- hexagonal B2Mg, Lu-on-Mg substitution (LuMg), substituted fraction x = 1/24: DFT-HSE06 electronic density of states near the Fermi level (within about 0.4 eV) 0.177 states/eV per atom